Calculated properties

Q: What does GGA-PBEsol give for Ti5Te (Cmmm, orthorhombic) (external pressure of 8 GPa)?
A: The lattice constant a is 4.262 Å, the b is 12.57 Å, the c lattice constant is 3.597 Å, the crystal density is 6.325 g/cm3, the mean NN distance is 2.714 Å and the shortest Ti–neighbor distance in the first coordination shell is 2.685 Å.

Task: estimate the PET-OMAD-S (machine-learned potential) result for AgAl4 (I4/mmm, tetragonal).
Answer: V/N 16.2 Å3/atom

Task: estimate the HSE12s result for PdPtNi2Ge2 (P4mm, tetragonal).
Answer: density of electronic states g(E) within roughly 0.2 eV on either side of the Fermi level 0.137 states/eV per atom

Task: estimate the HSE result for MgPdCuGa (F-43m) (on the lattice of MgPdCuSi).
Answer: calculated band gap Eg 0.00 eV

Q: What does PBEsol+DMFT give for atokite (Pd3Sn) (+1.5% biaxial strain in (111), no Poisson relaxation)?
A: The maximum long-time d-shell magnetic moment in the paramagnetic phase is 0.000 μB, the highest instantaneous on-site magnetic moment of the d electrons is 0.673 μB and the mass enhancement factor is 1.029.

Q: What does BLYP give for Rh4AlGaSi4 (C2/m, monoclinic)?
A: The density of electronic states g(E) within roughly 0.4 eV on either side of the Fermi level is 0.244 states/eV per atom.

Q: What does OFR2 give for TiRuRh2 (P4/mmm, tetragonal) (in the unit cell of TiRuNi2)?
A: The density of electronic states g(E) within roughly 0.2 eV on either side of the Fermi level is 0.976 states/eV per atom and the average electron speed at the Fermi level is 4.254 10⁵ m/s.

Task: estimate the optPBE-vdW result for BaNi2P2 (I4/mmm) (at 4.5 GPa).
Answer: V/N 17.8 Å3/atom